{"formula": "Ba3Sr3La2In8", "sg": "I4/mmm", "xc": "HSEsol", "remark": "doubtful: the cell and its end members may not have kept one structure", "ΔH_mix relative to Sr3LaIn4 (P4/mmm) and Ba3LaIn4 (P4/mmm) [meV atom⁻¹]": 1.488}